Computed values

## LaAcTc2O10 (lanthanum actinium technetium oxide) [P-4m2]
DFT-r2SCAN results
bulk modulus B0: 18 GPa

## Hf2Zr2Os2PdPtSb4 [Pmm2]
DFT-r2SCAN results
net spin moment: 0.00 μ_B/atom

## (10-10) rhenium triboride surface [P-3m1]
DFT-r2SCAN results
specific surface energy: 2.91 J/m²

## V6NiSi (vanadium nickel silicide) [Pm-3]
DFT-r2SCAN results
V/N: 12.7 Å^3/atom

## MnP-type PdSi [Pnma], spin-orbit: if heavy
isotropic Eliashberg theory in r²SCAN results
isotropic Eliashberg Tc: 0.1 K
observed: superconducting temperature 0.93 K (B31)

## HgIn2S3I2 [C2]
r²SCAN+rVV10 results
V/N: 30.5 Å^3/atom

## (210) BeGeN2 surface [Pna2_1]
r²SCAN+rVV10 results
specific surface energy: 2.54 J/m²

## lanthanum platinum borocarbide [I4/mmm]
linear response in r²SCAN results
λ: 0.85